Relaxed structures from a DFT study of these cases:
- an O vacancy with added H near the interface of Al2O3 on GaN(0001)
- an O vacancy near the interface of Al2O3 on GaN(0001)

They can include metastable forms and reference structures, such as a clean host or a free molecule. Learned potentials proposed many of the starting structures, and made any amorphous part.

A periodic cell (Al52Ga75H5N75O78, charge +2, net moment 1 μB), relaxed in HSE06:
285
Lattice="11.4785 0 0 -0.4415 11.47 0 -0.3313 -0.3754 23.6772" pbc="T T T"
N 3.399 0.916 0.013
N 2.519 4.041 0.082
N 6.977 8.58 0.053
N 0.802 10.114 0.101
N 0.328 1.706 0.212
N 8.749 2.453 0.157
N 10.966 4.799 0.168
N 4.729 6.318 0.15
N 3.89 9.382 0.199
N 9.12 10.905 0.235
N 6.516 0.197 0.258
N 1.67 7.086 0.275
N 10.018 7.844 0.295
Ga 5.134 1.502 0.71
Ga 2.144 2.232 0.73
Ga 7.344 3.735 0.684
Ga 4.3 4.506 0.75
Ga 6.555 6.763 0.694
Ga 10.487 3.024 0.82
Ga 1.231 5.269 0.842
Ga 9.566 6.007 0.778
Ga 3.461 7.6 0.849
Ga 5.653 9.844 0.828
Ga 2.542 10.655 0.797
Ga 10.935 11.355 0.805
Ga 8.287 0.724 0.877
Ga 0.333 8.372 0.864
Ga 8.675 9.113 0.874
N 5.171 1.458 2.683
N 2.098 2.223 2.693
N 7.383 3.748 2.663
N 4.297 4.51 2.707
N 9.589 6.026 2.731
N 6.528 6.801 2.67
N 2.532 10.637 2.742
N 10.931 11.388 2.745
N 8.274 0.701 2.792
N 10.491 2.987 2.751
N 1.218 5.281 2.772
N 3.424 7.579 2.774
N 0.334 8.341 2.786
N 8.704 9.106 2.792
N 5.64 9.858 2.756
Ga 5.625 3.235 3.341
Ga 6.494 0.192 3.381
Ga 3.416 0.955 3.368
Ga 0.341 1.707 3.38
Ga 8.711 2.497 3.382
Ga 2.541 3.995 3.383
Ga 10.924 4.77 3.401
Ga 7.823 5.518 3.357
Ga 4.762 6.29 3.353
Ga 1.66 7.06 3.42
Ga 10.034 7.812 3.393
Ga 6.946 8.571 3.402
Ga 3.86 9.368 3.395
Ga 0.775 10.127 3.417
Ga 9.164 10.892 3.415
N 6.501 0.183 5.326
N 3.406 0.942 5.32
N 0.33 1.696 5.332
N 8.718 2.479 5.332
N 5.627 3.232 5.298
N 2.527 3.992 5.338
N 7.826 5.524 5.308
N 4.748 6.296 5.31
N 10.04 7.812 5.344
N 6.949 8.586 5.344
N 3.853 9.36 5.34
N 10.921 4.76 5.352
N 1.648 7.051 5.362
N 0.764 10.11 5.358
N 9.167 10.882 5.356
Ga 4.303 4.508 5.939
Ga 11.371 -0.081 6.006
Ga 8.274 0.687 5.966
Ga 5.17 1.454 5.953
Ga 2.086 2.206 5.987
Ga 10.489 2.969 5.982
Ga 7.386 3.746 5.961
Ga 1.206 5.267 5.998
Ga 9.585 6.03 5.975
Ga 6.512 6.799 5.964
Ga 3.42 7.569 5.963
Ga 0.322 8.325 5.999
Ga 8.723 9.094 5.985
Ga 5.621 9.869 5.97
Ga 2.526 10.631 5.984
N 8.283 0.674 7.916
N 5.156 1.45 7.899
N 2.076 2.196 7.947
N 10.496 2.951 7.942
N 7.388 3.741 7.915
N 4.299 4.511 7.89
N 9.573 6.022 7.928
N 6.516 6.813 7.913
N 3.409 7.569 7.917
N 8.736 9.091 7.938
N 5.615 9.877 7.92
N 2.511 10.622 7.934
N -0.097 -0.099 7.962
N 1.194 5.26 7.972
N 0.322 8.309 7.958
Ga 6.503 0.207 8.537
Ga 8.716 2.457 8.544
Ga 5.615 3.224 8.518
Ga 2.55 3.976 8.54
Ga 4.747 6.299 8.509
Ga 6.955 8.611 8.536
Ga 3.843 9.361 8.544
Ga 3.405 0.924 8.581
Ga 0.324 1.668 8.627
Ga 10.875 4.746 8.57
Ga 7.811 5.525 8.576
Ga 1.657 7.054 8.582
Ga 10.035 7.789 8.59
Ga 0.767 10.082 8.621
Ga 9.172 10.879 8.588
N 4.755 6.313 10.447
N 6.493 0.259 10.478
N 3.385 0.911 10.54
N 8.717 2.461 10.484
N 5.606 3.225 10.46
N 2.576 3.968 10.505
N 10.837 4.739 10.543
N 6.955 8.659 10.485
N 3.833 9.372 10.494
N 9.193 10.88 10.546
N 0.318 1.63 10.631
N 7.765 5.526 10.553
N 1.683 7.021 10.585
N 10.029 7.752 10.551
N 0.774 10.012 10.593
Ga 1.188 5.2 10.986
Ga 5.608 9.957 11.029
Ga 10.448 2.926 11.142
Ga 7.363 3.701 11.084
Ga 4.354 4.535 11.058
Ga 6.477 6.874 11.109
Ga 3.472 7.591 11.1
Ga 8.742 9.108 11.114
Ga 8.269 0.681 11.178
Ga 5.137 1.478 11.157
Ga 2.102 2.197 11.173
Ga 0.307 8.225 11.238
Ga 2.511 10.604 11.22
Ga 9.502 6.012 11.251
Ga -0.533 11.267 11.302
H 8.325 0.679 12.725
O 0.98 4.972 12.804
O 7.289 3.285 12.91
O 4.783 4.697 12.916
O 6.51 7.426 12.916
O 3.961 7.546 12.927
O 5.317 10.18 12.851
O 4.848 1.701 13.01
O 1.867 2.415 13.022
O 9.001 8.96 12.967
O 10.38 2.948 13.104
O 8.962 6.11 13.13
O 0.146 7.814 13.14
O -0.294 10.7 13.125
O 2.521 10.809 13.1
Al 0.524 3.508 13.745
Al 8.101 7.643 13.702
Al 5.266 8.619 13.697
Al 5.602 3.179 13.78
Al 4.043 6.026 13.84
Al 8.714 2.823 13.914
Al 0.795 6.343 13.897
Al 4.131 11.177 13.943
Al 10.55 9.194 14.035
Al 1.13 11.026 14.328
Al 2.841 2.327 14.522
O 2.416 6.135 14.577
O 8.689 1.281 14.848
Al 9.353 5.665 14.844
O -0.311 5.253 14.856
O 4.131 3.489 14.978
O 6.894 8.492 15.011
O 4.328 9.492 14.971
O 5.631 0.466 15.141
O 9.546 7.575 15.074
O 3.174 0.68 15.178
O 8.918 4.008 15.178
O 0.679 9.477 15.199
O 0.499 0.682 15.28
O 6.649 2.936 15.297
O 1.367 3.092 15.307
O 9.428 10.194 15.301
Al 10.212 0.463 15.427
O 4.733 6.503 15.402
Al 7.098 1.148 15.738
O 7.508 5.95 15.771
Al 7.917 9.6 15.997
Al 6.239 7.125 16.097
Al 7.443 4.202 16.32
Al 2.77 6.538 16.276
Al 4.614 0.869 16.589
Al 0.004 5.223 16.636
O 0.936 6.733 16.601
Al 0.68 2.049 16.657
Al 4.351 3.979 16.686
Al 1.026 8.677 16.748
Al 4.183 9.261 16.678
O 7.246 11.008 16.682
O 10.389 1.569 16.81
Al 9.643 7.577 16.845
O 2.779 8.235 16.818
O 9.864 5.866 17.077
O 3.897 2.382 17.295
O 8.112 8.347 17.308
O 6.264 1.416 17.354
O 5.912 4.535 17.406
O 3.183 5.194 17.372
O 5.423 8.096 17.412
O 10.827 8.691 17.444
O 0.204 3.712 17.499
O 4.053 10.793 17.554
O 8.515 3.826 17.788
Al 9.506 2.426 18.022
O 1.615 1.479 18.112
Al 7.161 0.232 18.241
O 1.402 9.78 18.474
O 8.579 1.083 18.77
Al 9.062 5.274 18.777
Al 3.297 2.345 18.955
Al 10.684 9.569 18.961
Al 8.154 8.375 19.11
O -0.093 -0.208 19.206
Al 1.665 0.03 19.155
Al 5.827 4.643 19.23
Al 5.09 7.75 19.154
Al 2.886 5.384 19.321
O 9.368 7.07 19.266
Al 0.349 3.556 19.364
O 2.177 3.717 19.392
O 4.617 6.061 19.381
O 1.596 6.675 19.402
O 8.969 9.858 19.443
O 10.565 2.313 19.456
O 10.735 5.017 19.463
O 3.735 8.867 19.467
Al 4.169 10.698 19.469
O 5.926 10.84 19.514
O 3.402 0.617 19.616
Al 9.968 0.624 19.731
O 4.818 3.235 19.713
Al 1.912 8.457 19.667
O 7.511 5.083 19.818
Al -0.271 6.697 19.895
O 6.67 7.978 19.951
O 0.037 8.478 20.09
H 6.635 10.417 20.692
O 1.57 -0.256 21.145
O 0.55 3.675 21.306
O 2.983 5.242 21.291
O 9.36 0.66 21.41
O 6.917 2.683 21.448
O 3.937 10.681 21.404
O 5.653 4.834 21.523
O 1.992 8.674 21.48
O 3.384 2.321 21.587
Al 5.15 3.026 21.599
O 9.133 3.779 21.588
Al 7.452 4.535 21.616
O 10.733 6.353 21.615
O 7.067 10.011 21.575
Al 3.121 0.499 21.74
O 4.818 7.748 21.651
Al 6.58 8.287 21.812
Al 2.231 3.713 21.86
O 10.107 9.37 21.851
Al 0.489 9.666 21.864
Al 8.494 2.143 21.986
Al 10.66 4.553 21.983
Al 4.414 5.997 21.973
Al 3.609 9.058 22.032
Al 8.729 10.482 22.073
Al 9.663 7.652 22.166
H 6.218 -0.238 22.92
H -0.017 1.325 22.871
H 1.343 6.731 22.935
N 7.535 5.12 23.585
N 5.245 2.876 23.653

A periodic cell (Al52Ga75H5N75O78, charge +1), relaxed in HSE06:
285
Lattice="11.4785 0 0 -0.4415 11.47 0 -0.3313 -0.3754 23.6772" pbc="T T T"
N 8.712 2.512 0.123
N 2.512 4.024 0.074
N 10.894 4.814 0.122
N 0.793 10.098 0.054
N 6.537 0.175 0.235
N 0.322 1.708 0.195
N 4.792 6.269 0.193
N 6.976 8.522 0.173
N 3.905 9.369 0.178
N 1.69 7.07 0.255
N 10.03 7.821 0.317
N 9.147 10.909 0.284
Ga 5.162 1.497 0.68
Ga 2.151 2.209 0.704
Ga 2.55 10.64 0.748
Ga 10.466 3.026 0.783
Ga 7.34 3.777 0.751
Ga 4.299 4.481 0.763
Ga 1.201 5.259 0.8
Ga 3.491 7.581 0.826
Ga 5.664 9.826 0.833
Ga 10.963 11.353 0.806
Ga 8.29 0.749 0.859
Ga 9.523 6.015 0.867
Ga 6.591 6.731 0.852
Ga 0.349 8.364 0.852
Ga 8.688 9.103 0.898
N 5.183 1.457 2.663
N 2.108 2.213 2.67
N 10.496 2.986 2.725
N 7.39 3.747 2.712
N 4.298 4.502 2.719
N 1.216 5.274 2.738
N 2.541 10.633 2.707
N 10.95 11.387 2.741
N 8.284 0.708 2.778
N 9.604 6.027 2.793
N 6.526 6.799 2.783
N 3.434 7.572 2.757
N 0.35 8.341 2.776
N 8.72 9.105 2.814
N 5.647 9.864 2.762
Ga 3.428 0.947 3.344
Ga 6.503 0.197 3.372
Ga 0.351 1.708 3.363
Ga 8.729 2.491 3.391
Ga 5.623 3.225 3.352
Ga 2.538 3.987 3.364
Ga 10.942 4.756 3.406
Ga 7.836 5.513 3.412
Ga 4.748 6.282 3.38
Ga 1.668 7.053 3.4
Ga 10.057 7.824 3.411
Ga 6.956 8.591 3.428
Ga 3.866 9.367 3.379
Ga 0.795 10.126 3.406
Ga 9.178 10.899 3.406
N 6.514 0.19 5.315
N 3.42 0.944 5.298
N 0.343 1.701 5.315
N 8.737 2.478 5.334
N 5.637 3.232 5.3
N 2.534 3.991 5.316
N 10.94 4.756 5.348
N 7.845 5.524 5.341
N 4.752 6.297 5.322
N 1.66 7.049 5.341
N 3.863 9.364 5.323
N 0.781 10.114 5.343
N 9.181 10.89 5.346
N 10.059 7.818 5.35
N 6.964 8.599 5.359
Ga 4.307 4.506 5.933
Ga 11.388 -0.076 5.994
Ga 8.284 0.687 5.967
Ga 5.181 1.452 5.951
Ga 2.1 2.208 5.973
Ga 10.508 2.969 5.986
Ga 7.4 3.742 5.965
Ga 1.223 5.268 5.993
Ga 9.611 6.033 5.979
Ga 6.523 6.806 5.963
Ga 3.426 7.576 5.958
Ga 0.344 8.33 5.992
Ga 8.743 9.103 5.985
Ga 5.629 9.88 5.966
Ga 2.541 10.637 5.974
N -0.078 -0.091 7.944
N 8.289 0.674 7.913
N 5.171 1.454 7.892
N 2.093 2.204 7.928
N 10.517 2.957 7.938
N 7.409 3.744 7.904
N 4.308 4.516 7.869
N 9.606 6.027 7.921
N 6.536 6.821 7.899
N 3.422 7.58 7.9
N 0.345 8.319 7.939
N 8.762 9.098 7.928
N 5.628 9.888 7.906
N 2.529 10.633 7.918
N 1.215 5.266 7.958
Ga 8.735 2.458 8.533
Ga 5.628 3.238 8.5
Ga 2.567 3.981 8.537
Ga 4.763 6.305 8.487
Ga 6.974 8.623 8.516
Ga 3.859 9.37 8.537
Ga 6.509 0.208 8.553
Ga 3.418 0.935 8.575
Ga 0.346 1.673 8.622
Ga 10.903 4.753 8.576
Ga 7.839 5.535 8.554
Ga 1.674 7.062 8.572
Ga 10.064 7.796 8.584
Ga 0.787 10.089 8.609
Ga 9.191 10.887 8.578
N 5.625 3.257 10.421
N 4.778 6.324 10.407
N 6.986 8.672 10.444
N 6.487 0.253 10.498
N 3.393 0.928 10.526
N 8.74 2.463 10.463
N 2.597 3.978 10.493
N 10.875 4.75 10.547
N 7.81 5.539 10.511
N 10.067 7.761 10.533
N 3.85 9.381 10.474
N 9.214 10.893 10.523
N 0.342 1.638 10.613
N 1.696 7.035 10.552
N 0.799 10.024 10.572
Ga 7.388 3.724 11.028
Ga 1.224 5.221 10.988
Ga 5.142 1.521 11.148
Ga 10.474 2.933 11.124
Ga 4.372 4.56 11.057
Ga 6.508 6.874 11.06
Ga 3.488 7.593 11.074
Ga 8.771 9.116 11.083
Ga 5.63 9.927 11.052
Ga 8.28 0.683 11.16
Ga 2.118 2.216 11.185
Ga 0.337 8.242 11.241
Ga 2.534 10.617 11.196
Ga 9.532 6.027 11.255
Ga -0.513 11.275 11.289
H 8.329 0.667 12.701
O 7.308 3.358 12.844
O 1.12 5.031 12.819
O 6.581 7.391 12.824
O 4.782 1.919 12.923
O 4.768 4.775 12.903
O 3.883 7.511 12.875
O 9.074 8.972 12.913
O 5.331 9.997 12.867
O 1.821 2.451 13.025
O 10.397 3 13.058
O 9.034 6.15 13.113
O -0.25 10.71 13.089
O 2.553 10.837 13.084
O 0.231 7.857 13.15
Al 8.139 7.681 13.644
Al 5.595 3.291 13.704
Al 8.721 2.884 13.844
Al 0.508 3.594 13.761
Al 5.294 8.387 13.79
Al 4.037 6.074 13.895
Al 0.855 6.383 13.91
Al 4.163 10.892 13.919
Al 10.568 9.201 14.053
Al 1.13 11.128 14.294
Al 2.825 2.381 14.494
O 2.438 6.203 14.748
O 8.664 1.332 14.752
O -0.278 5.235 14.787
O 6.967 8.626 14.838
Al 9.352 5.742 14.876
O 5.528 0.46 14.998
O 4.096 3.569 14.953
O 5.084 6.862 15.047
O 4.245 9.42 14.958
O 8.962 4.029 15.117
O 9.651 7.63 15.085
O 3.038 0.744 15.213
O 0.431 0.782 15.17
O 6.648 2.957 15.175
O 0.708 9.623 15.229
O 9.447 10.247 15.211
O 1.344 3.151 15.344
Al 10.158 0.5 15.352
Al 7.02 1.167 15.562
O 7.538 5.952 15.654
Al 7.962 9.643 15.92
Al 6.501 7.329 16.101
Al 7.457 4.211 16.205
Al 4.496 0.839 16.474
Al 2.431 6.5 16.493
O 7.245 11.09 16.542
Al 0.632 1.976 16.622
Al -0.116 5.048 16.575
Al 4.066 9.167 16.644
Al 4.288 3.947 16.659
O 10.349 1.427 16.835
O 2.584 8.224 16.849
O 9.765 5.813 16.895
O 0.758 6.489 16.884
Al 0.972 9.096 16.879
Al 9.614 7.606 16.985
O 7.973 8.28 17.065
O 6.141 1.445 17.179
O 5.88 4.5 17.245
O 3.8 2.363 17.264
O 5.322 8.064 17.333
O 3.217 5.204 17.402
O 10.761 8.889 17.433
O -0.004 3.562 17.503
O 3.968 10.758 17.455
O 8.513 3.79 17.688
Al 7.129 0.368 18.05
Al 9.555 2.433 17.998
O 1.511 1.428 18.142
O 1.53 9.865 18.474
Al 9.1 5.326 18.555
O 8.487 1.169 18.738
Al 3.245 2.318 18.933
Al 5.815 4.627 19.012
O 9.656 7.152 18.962
Al 5.054 7.7 19.043
Al 10.284 9.356 19.09
Al 1.528 -0.008 19.214
Al 4.073 10.662 19.35
O 5.891 10.823 19.251
O -0.642 11.059 19.302
Al 0.292 3.47 19.38
O 2.119 3.689 19.376
Al 2.927 5.326 19.376
O 4.658 6.018 19.381
O 3.723 8.819 19.429
O 8.686 10.115 19.423
O 10.53 2.213 19.501
O 10.669 4.941 19.46
O 7.476 5.185 19.482
O 1.663 6.64 19.463
O 3.379 0.616 19.603
O 4.787 3.312 19.65
Al 1.913 8.45 19.644
Al 9.841 0.52 19.696
Al -0.22 6.66 19.794
O 6.467 8.139 19.925
Al 7.087 9.73 19.894
O 0.072 8.495 20.051
H 8.125 7.081 20.574
O 1.568 -0.264 21.143
O 6.718 2.116 21.315
O 0.519 3.638 21.322
O 3.096 5.134 21.309
Al 7.598 5.085 21.251
O 3.96 10.627 21.318
O 9.292 0.645 21.428
Al 5.231 2.967 21.534
O 2.007 8.664 21.462
O 3.42 2.302 21.562
O 8.904 3.893 21.583
O 5.878 4.782 21.605
O 10.839 6.331 21.558
N 8.042 6.877 21.579
Al 3.162 0.47 21.676
O 4.816 7.647 21.748
O 7.217 9.768 21.664
O 10.048 9.272 21.784
Al 0.469 9.616 21.787
Al 8.31 2.14 21.917
Al 2.233 3.658 21.855
Al 10.589 4.55 21.907
Al 6.605 8.077 21.926
Al 4.518 5.899 22.01
Al 3.64 9.009 21.995
Al 8.76 10.475 22.142
Al 9.682 7.521 22.176
H 6.24 -0.237 22.893
H -0.03 1.313 22.853
H 1.346 6.729 22.915
N 3.094 0.53 23.653
N 5.278 2.902 23.665

A periodic cell (Al52Ga75H5N75O78, net moment 1 μB), relaxed in HSE06:
285
Lattice="11.4785 0 0 -0.4415 11.47 0 -0.3313 -0.3754 23.6772" pbc="T T T"
N 0.801 10.133 0.048
N 8.673 2.558 0.135
N 2.497 4.022 0.071
N 10.91 4.834 0.145
N 6.533 0.163 0.246
N 0.298 1.726 0.207
N 4.755 6.265 0.185
N 6.96 8.492 0.199
N 3.904 9.373 0.191
N 1.69 7.084 0.271
N 10.1 7.91 0.302
N 9.133 10.928 0.294
Ga 5.149 1.483 0.67
Ga 2.137 2.213 0.701
Ga 7.25 3.894 0.725
Ga 4.293 4.472 0.746
Ga 10.434 3.057 0.793
Ga 1.206 5.267 0.807
Ga 3.498 7.577 0.828
Ga 5.676 9.801 0.843
Ga 2.552 10.648 0.751
Ga 10.952 11.366 0.806
Ga 8.276 0.785 0.86
Ga 9.555 6.097 0.899
Ga 6.634 6.585 0.861
Ga 0.375 8.403 0.857
Ga 8.682 9.098 0.898
N 5.187 1.457 2.664
N 2.11 2.214 2.673
N 10.498 2.994 2.74
N 7.399 3.744 2.731
N 4.306 4.496 2.715
N 1.232 5.277 2.75
N 2.549 10.637 2.714
N 10.954 11.391 2.747
N 8.288 0.712 2.784
N 9.646 6.044 2.842
N 6.537 6.79 2.803
N 3.445 7.572 2.766
N 0.37 8.354 2.79
N 8.73 9.106 2.821
N 5.653 9.863 2.776
Ga 3.435 0.952 3.343
Ga 5.638 3.227 3.348
Ga 6.508 0.198 3.369
Ga 0.351 1.714 3.362
Ga 8.726 2.499 3.391
Ga 2.551 3.987 3.362
Ga 10.96 4.761 3.419
Ga 7.859 5.511 3.41
Ga 4.763 6.276 3.374
Ga 1.68 7.057 3.403
Ga 10.076 7.838 3.426
Ga 6.964 8.579 3.42
Ga 3.874 9.366 3.38
Ga 0.804 10.136 3.411
Ga 9.178 10.902 3.402
N 6.52 0.19 5.32
N 3.427 0.945 5.303
N 0.35 1.701 5.32
N 8.746 2.476 5.346
N 5.643 3.231 5.307
N 2.543 3.991 5.323
N 4.759 6.294 5.328
N 3.87 9.364 5.33
N 10.954 4.753 5.368
N 7.858 5.524 5.354
N 1.669 7.05 5.351
N 10.071 7.827 5.37
N 6.972 8.598 5.363
N 0.789 10.118 5.353
N 9.187 10.892 5.351
Ga 4.316 4.505 5.934
Ga 11.393 -0.075 5.993
Ga 8.29 0.688 5.967
Ga 5.189 1.453 5.951
Ga 2.107 2.208 5.972
Ga 10.515 2.968 5.99
Ga 7.409 3.742 5.963
Ga 1.234 5.268 5.998
Ga 9.623 6.035 5.979
Ga 6.533 6.804 5.959
Ga 3.436 7.574 5.958
Ga 0.355 8.333 5.997
Ga 8.748 9.106 5.987
Ga 5.638 9.878 5.962
Ga 2.55 10.638 5.975
N -0.072 -0.092 7.949
N 8.295 0.673 7.918
N 5.178 1.452 7.897
N 2.099 2.203 7.933
N 10.524 2.955 7.947
N 7.415 3.743 7.911
N 4.315 4.515 7.876
N 9.614 6.027 7.928
N 6.542 6.82 7.904
N 3.43 7.578 7.906
N 0.354 8.318 7.948
N 8.767 9.098 7.935
N 5.635 9.887 7.909
N 2.536 10.632 7.923
N 1.224 5.265 7.967
Ga 8.741 2.456 8.535
Ga 5.635 3.236 8.502
Ga 2.575 3.98 8.54
Ga 4.771 6.303 8.489
Ga 6.979 8.622 8.517
Ga 3.867 9.369 8.537
Ga 6.515 0.206 8.554
Ga 3.425 0.933 8.575
Ga 0.352 1.671 8.624
Ga 10.91 4.753 8.578
Ga 7.846 5.533 8.554
Ga 1.682 7.061 8.576
Ga 10.07 7.795 8.584
Ga 0.793 10.089 8.611
Ga 9.197 10.886 8.579
N 5.629 3.253 10.427
N 4.784 6.321 10.412
N 6.99 8.671 10.449
N 6.492 0.251 10.502
N 3.399 0.924 10.528
N 8.745 2.46 10.469
N 2.604 3.975 10.498
N 7.815 5.536 10.517
N 10.073 7.758 10.537
N 3.857 9.378 10.476
N 9.22 10.891 10.527
N 0.347 1.634 10.617
N 10.88 4.747 10.553
N 1.703 7.031 10.558
N 0.804 10.021 10.574
Ga 7.392 3.72 11.033
Ga 1.23 5.217 10.992
Ga 10.479 2.93 11.129
Ga 4.379 4.558 11.062
Ga 6.514 6.873 11.063
Ga 3.495 7.591 11.076
Ga 8.776 9.114 11.084
Ga 5.633 9.926 11.059
Ga 8.285 0.681 11.162
Ga 5.146 1.517 11.152
Ga 2.123 2.211 11.182
Ga 0.343 8.238 11.244
Ga 2.54 10.612 11.197
Ga 9.537 6.025 11.259
Ga -0.507 11.271 11.292
H 8.332 0.664 12.703
O 7.309 3.347 12.848
O 1.122 5.022 12.823
O 6.585 7.39 12.829
O 4.779 1.912 12.929
O 4.777 4.773 12.911
O 3.892 7.514 12.877
O 9.077 8.968 12.913
O 5.329 10.004 12.874
O 1.829 2.439 13.021
O 10.403 2.992 13.065
O 9.038 6.147 13.119
O -0.246 10.701 13.091
O 2.553 10.823 13.081
O 0.234 7.846 13.151
Al 8.143 7.678 13.648
Al 5.598 3.282 13.714
Al 0.519 3.583 13.767
Al 5.298 8.394 13.797
Al 8.724 2.88 13.85
Al 4.048 6.078 13.897
Al 0.857 6.374 13.917
Al 4.156 10.9 13.935
Al 10.571 9.192 14.058
Al 1.134 11.113 14.297
Al 2.841 2.36 14.486
O 2.446 6.198 14.742
O 8.669 1.326 14.754
O -0.272 5.224 14.796
O 6.971 8.627 14.839
Al 9.354 5.74 14.886
O 5.54 0.461 15.007
O 4.106 3.55 14.954
O 4.254 9.424 14.97
O 8.957 4.03 15.117
O 5.086 6.87 15.055
O 9.653 7.634 15.082
O 3.058 0.716 15.197
O 0.44 0.767 15.179
O 6.655 2.948 15.184
O 0.713 9.604 15.225
O 9.451 10.248 15.208
O 1.365 3.13 15.335
Al 10.165 0.499 15.357
Al 7.03 1.161 15.579
O 7.534 5.95 15.656
Al 7.969 9.642 15.92
Al 6.507 7.331 16.111
Al 7.453 4.21 16.213
Al 4.509 0.83 16.489
Al 2.437 6.501 16.487
O 7.255 11.085 16.545
Al 0.638 1.979 16.626
Al -0.115 5.067 16.589
Al 4.28 3.933 16.664
Al 4.082 9.161 16.658
O 10.35 1.445 16.826
O 2.601 8.219 16.844
O 9.762 5.824 16.882
O 0.754 6.527 16.853
Al 0.976 9.073 16.879
Al 9.624 7.617 16.992
O 7.976 8.279 17.06
O 6.151 1.428 17.198
O 5.872 4.488 17.247
O 3.796 2.347 17.262
O 3.2 5.19 17.386
O 5.34 8.062 17.352
O 10.761 8.91 17.425
O 0.019 3.57 17.489
O 3.984 10.751 17.462
O 8.518 3.8 17.687
Al 9.548 2.436 17.999
Al 7.138 0.341 18.066
O 1.514 1.412 18.131
Al 9.092 5.356 18.549
O 1.535 9.851 18.468
O 8.49 1.169 18.734
Al 3.242 2.311 18.943
O 9.672 7.179 18.942
Al 5.797 4.624 19.019
Al 5.071 7.69 19.069
Al 10.281 9.35 19.095
Al 1.53 -0.019 19.206
O 5.908 10.773 19.255
O -0.644 11.058 19.301
Al 0.281 3.489 19.381
O 2.104 3.686 19.36
O 10.672 4.962 19.407
O 7.465 5.221 19.445
Al 2.917 5.317 19.378
O 4.638 6.012 19.359
O 1.659 6.64 19.448
O 3.734 8.812 19.427
O 8.681 10.118 19.39
Al 4.083 10.65 19.363
O 10.534 2.217 19.489
O 3.385 0.599 19.588
O 4.765 3.301 19.631
Al 9.84 0.522 19.7
Al 1.919 8.446 19.65
Al -0.223 6.665 19.786
Al 7.111 9.671 19.894
O 6.504 8.073 19.959
O 0.079 8.494 20.05
O 1.567 -0.266 21.129
Al 7.583 5.083 21.192
O 6.709 2.122 21.288
O 0.496 3.667 21.312
O 3.08 5.129 21.296
O 3.956 10.624 21.323
O 9.274 0.653 21.427
O 3.373 2.295 21.523
Al 5.211 2.954 21.544
O 5.851 4.772 21.543
O 10.811 6.332 21.535
O 2.008 8.667 21.465
O 8.897 3.898 21.56
Al 3.15 0.468 21.679
O 4.8 7.641 21.738
O 10.038 9.295 21.749
O 7.234 9.733 21.663
Al 0.468 9.626 21.789
Al 8.286 2.158 21.932
Al 2.21 3.66 21.856
Al 10.569 4.561 21.946
N 7.986 6.755 21.873
Al 6.598 8.047 21.935
Al 4.502 5.89 22.016
Al 3.639 9.007 22.013
Al 9.679 7.544 22.151
Al 8.748 10.487 22.156
H 6.235 -0.251 22.905
H -0.058 1.332 22.866
H 7.959 6.461 22.867
H 1.349 6.74 22.93
N 3.074 0.527 23.649
N 5.21 2.851 23.62
